Calculated properties

| compound | space group | system | method | remark | ²⁹Si principal hyperfine coupling constant (smallest in magnitude) [MHz] | ²⁹Si hyperfine parameter A2 (principal values ordered by magnitude) [MHz] | largest-magnitude principal value of the ²⁹Si hyperfine tensor [MHz] |
|---|---|---|---|---|---|---|---|
| elemental silicon | - | Pt–H defect pair (Pt_Si–Hᵢ), charge 0, spin 1/2, about Cs symmetry, nucleus: Si with 4 Si at 2.36 to 2.38 Å, 3.89 Å from the atom with the most spin, mean of 2 alike | HSE | the isotropic part lacks core polarization | -11.9 | -12.2 | -20.7 |
| beta-trisilicon tetranitride | #176 | vacancy–O defect pair (V_Si–Oᵢ), charge -3, spin 1/2, about Cs symmetry, nucleus: Si with 4 N at 1.72 to 1.75 Å, 2.47 Å from the atom with the most spin, mean of 2 alike | HSE | the isotropic part lacks core polarization | -0.34 | 1.28 | -7.88 |